Crystal; Space group; Theory; Pressure coefficient of the band gap dE_g/dP [meV/GPa]; Calculated V(dE_g/dV) [eV]; Calculated volume deformation potential of the minimum direct band gap [eV]; Incompressibility K [GPa]
Ba2SrCaSe4; P2/m; r2SCAN+rVV10; -45.9; 2.05; 2.02; 44.7